Simulation summary

Formula	Space group	Case	Method	Cell volume per atom [Å3/atom]
orthorhombic GeTiO4	#65	-	LDA	9.6
trigonal ordered Sn0.5Si0.125Ge0.375	#156	(0001) in-plane biaxial strain of +1.5%	r²SCAN	29.1